Calculated properties

compound & system & functional & remark & result \\
\hline
a free-standing (010) film of 8 cation layers cut from non-polar orthorhombic (Pbcn) ZrO2 & indexed on a 5.0 × 5.6 × 5.2 Å cell, bare & r2SCAN+rVV10 & not checked against measurements; the Pbcn crystal isn't quite a minimum; the film left that phase as it relaxed, and what it became depends on the search & surface excess energy per unit area relative to the parent crystal, averaged over both sides 1.289 J/m^2; energy above the bulk monoclinic (P21/c) polymorph 404.6 meV per cation; abs(E_vac(top face) − E_vac(bottom face)) 0.00 eV \\
vacuum-separated Hf0.5Zr0.5O2 (101) slab containing 8 cation planes and constructed from the non-centrosymmetric orthorhombic structure (space group Pca2_1) & P_s along c, interleaved Hf and Zr atomic layers, nothing adsorbed & PBEsol on r2SCAN+rVV10 geometries & not checked against measurements; includes the effect of the field from its faces' net charge & surface excess energy per unit area relative to the parent crystal, averaged over both sides 1.832 J/m^2; energy above the bulk monoclinic (P21/c) polymorph 581.2 meV per cation \\
vacuum-separated HfO2 (101) slab containing 8 cation planes and constructed from the non-centrosymmetric orthorhombic structure (space group Pca2_1) & polar axis c, with 1 × (3 O replaced by 2 N) on each face per 36 Å² cell, faces named by its polarization as cut & r2SCAN on r2SCAN+rVV10 geometries & not checked against measurements; the film left that phase as it relaxed, and what it became depends on the search & excess energy normalised to surface area, averaged over both sides, taking the crystal and free NH3 and H2O at 0 K as zero 3.808 J/m^2; E_rel w.r.t. bulk monoclinic P21/c, NH3(g) and H2O(g) at 0 K 1143.1 meV per cation; net energy cost per swap of 3 O in the bare film for 2 N, supplied by NH3 with loss of H2O (negative if downhill) 3.885 eV; electron potential energy in vacuum outside the positive polar surface minus that outside the negative one 0.01 eV \\
2-cation-layer free-standing (0001) slab of hexagonal wurtzite AlN (P63mc) & bare, faces named by its polarization as cut & HSE06 on r2SCAN+rVV10 geometries & not checked against measurements; the film left that phase as it relaxed, and what it became depends on the search & surface excess energy per unit area relative to the parent crystal, averaged over both sides 1.333 J/m^2; E − E_bulk(wurtzite, P63mc) 693.0 meV per cation; electron potential energy in vacuum outside the positive polar surface minus that outside the negative one 0.00 eV \\